Simulation summary

Pt3Se4 (space group R-3m, No. 166) by the Boltzmann equation for a metal (r²SCAN, scaled by Ziman's formula, with PBEsol's spin-orbit correction) => phonon-limited resistivity at 77 K by Ziman's formula in r2SCAN, with any correction for spin-orbit coupling 6.29 μΩ cm
LiPt7 (space group Fm-3m) by the Boltzmann equation for a metal (r²SCAN, scaled by Ziman's formula, with PBEsol's spin-orbit correction) => phonon-limited resistivity at 77 K by Ziman's formula in r2SCAN, with any correction for spin-orbit coupling 3.00 μΩ cm
AgPdHf4 (space group P4/mmm, No. 123) by the Boltzmann equation for a metal (r²SCAN, scaled by Ziman's formula, with PBEsol's spin-orbit correction) => phonon-limited resistivity at 77 K by Ziman's formula in r2SCAN, with any correction for spin-orbit coupling 7.25 μΩ cm
BaTa7O9 (space group P4/mmm) by the Boltzmann equation for a metal (r²SCAN, scaled by Ziman's formula, with PBEsol's spin-orbit correction) => phonon-limited resistivity at 77 K by Ziman's formula in r2SCAN, with any correction for spin-orbit coupling 5.02 μΩ cm
dihafnium nitride (space group Pnnm, No. 58) by the Boltzmann equation for a metal (r²SCAN, scaled by Ziman's formula, with PBEsol's spin-orbit correction) => phonon-limited resistivity at 77 K by Ziman's formula in r2SCAN, with any correction for spin-orbit coupling 3.90 μΩ cm
TlHf2C (space group P6_3/mmc, No. 194) by the Boltzmann equation for a metal (r²SCAN, scaled by Ziman's formula, with PBEsol's spin-orbit correction) => phonon-limited resistivity at 77 K by Ziman's formula in r2SCAN, with any correction for spin-orbit coupling 2.10 μΩ cm
Pt3Cu4Ag (space group Pmmm), spin-orbit: if heavy by the Boltzmann equation for a metal (r²SCAN, scaled by Ziman's formula, with PBEsol's spin-orbit correction) => phonon-limited resistivity at 77 K by Ziman's formula in r2SCAN, with any correction for spin-orbit coupling 1.85 μΩ cm
Ta2BC (space group Cmcm, No. 63) by the Boltzmann equation for a metal (r²SCAN, scaled by Ziman's formula, with PBEsol's spin-orbit correction) => phonon-limited resistivity at 77 K by Ziman's formula in r2SCAN, with any correction for spin-orbit coupling 5.56 μΩ cm
SnPdSe2 (space group Pmn2_1, No. 31) by the Boltzmann equation for a metal (r²SCAN, scaled by Ziman's formula, with PBEsol's spin-orbit correction) => phonon-limited resistivity at 77 K by Ziman's formula in r2SCAN, with any correction for spin-orbit coupling 8.61 μΩ cm
IrMo5Ta6 (space group Immm, No. 71) by the Boltzmann equation for a metal (r²SCAN, scaled by Ziman's formula, with PBEsol's spin-orbit correction) => phonon-limited resistivity at 77 K by Ziman's formula in r2SCAN, with any correction for spin-orbit coupling 1.33 μΩ cm
purple plague (AuAl2) by the Boltzmann equation for a metal (r²SCAN, scaled by Ziman's formula, with PBEsol's spin-orbit correction) => phonon-limited resistivity at 77 K by Ziman's formula in r2SCAN, with any correction for spin-orbit coupling 0.86 μΩ cm
Ti2TaGe2 (space group P4/mbm) by the Boltzmann equation for a metal (r²SCAN, scaled by Ziman's formula, with PBEsol's spin-orbit correction) => phonon-limited resistivity at 77 K by Ziman's formula in r2SCAN, with any correction for spin-orbit coupling 2.99 μΩ cm
MoTaTi (space group C2/m, No. 12) by the Boltzmann equation for a metal (r²SCAN, scaled by Ziman's formula, with PBEsol's spin-orbit correction) => phonon-limited resistivity at 77 K by Ziman's formula in r2SCAN, with any correction for spin-orbit coupling 4.71 μΩ cm
Lu2C (space group R-3m) by the Boltzmann equation for a metal (r²SCAN, scaled by Ziman's formula, with PBEsol's spin-orbit correction) => phonon-limited resistivity at 77 K by Ziman's formula in r2SCAN, with any correction for spin-orbit coupling 8.82 μΩ cm
Sc4NiPt2 (space group R-3m) by the Boltzmann equation for a metal (r²SCAN, scaled by Ziman's formula, with PBEsol's spin-orbit correction) => phonon-limited resistivity at 77 K by Ziman's formula in r2SCAN, with any correction for spin-orbit coupling 3.96 μΩ cm
Be2Ir2Mg (space group P4/mbm, No. 127) by the Boltzmann equation for a metal (r²SCAN, scaled by Ziman's formula, with PBEsol's spin-orbit correction) => phonon-limited resistivity at 77 K by Ziman's formula in r2SCAN, with any correction for spin-orbit coupling 8.59 μΩ cm
GaHfScGe3 (space group Amm2, No. 38) by the Boltzmann equation for a metal (r²SCAN, scaled by Ziman's formula, with PBEsol's spin-orbit correction) => phonon-limited resistivity at 77 K by Ziman's formula in r2SCAN, with any correction for spin-orbit coupling 3.28 μΩ cm
Hf3ScSi4 (space group Pm, No. 6) by the Boltzmann equation for a metal (r²SCAN, scaled by Ziman's formula, with PBEsol's spin-orbit correction) => phonon-limited resistivity at 77 K by Ziman's formula in r2SCAN, with any correction for spin-orbit coupling 4.27 μΩ cm
IrB3 (space group P63/mmc) by the Boltzmann equation for a metal (r²SCAN, scaled by Ziman's formula, with PBEsol's spin-orbit correction) => phonon-limited resistivity at 77 K by Ziman's formula in r2SCAN, with any correction for spin-orbit coupling 5.45 μΩ cm
PtMg2Si (space group P6_3/mmc, No. 194) by the Boltzmann equation for a metal (r²SCAN, scaled by Ziman's formula, with PBEsol's spin-orbit correction) => phonon-limited resistivity at 77 K by Ziman's formula in r2SCAN, with any correction for spin-orbit coupling 1.98 μΩ cm
Th4N (space group Pm-3m, No. 221) by the Boltzmann equation for a metal (r²SCAN, scaled by Ziman's formula, with PBEsol's spin-orbit correction) => phonon-limited resistivity at 77 K by Ziman's formula in r2SCAN, with any correction for spin-orbit coupling 5.60 μΩ cm
Zr6OsSb2 (space group P-62m) by the Boltzmann equation for a metal (r²SCAN, scaled by Ziman's formula, with PBEsol's spin-orbit correction) => phonon-limited resistivity at 77 K by Ziman's formula in r2SCAN, with any correction for spin-orbit coupling 35.32 μΩ cm
Sc5GeTe5 (space group C2/m) by the Boltzmann equation for a metal (r²SCAN, scaled by Ziman's formula, with PBEsol's spin-orbit correction) => phonon-limited resistivity at 77 K by Ziman's formula in r2SCAN, with any correction for spin-orbit coupling 5.57 μΩ cm
SnHf3 (space group I4/mmm, No. 139) by the Boltzmann equation for a metal (r²SCAN, scaled by Ziman's formula, with PBEsol's spin-orbit correction) => phonon-limited resistivity at 77 K by Ziman's formula in r2SCAN, with any correction for spin-orbit coupling 6.50 μΩ cm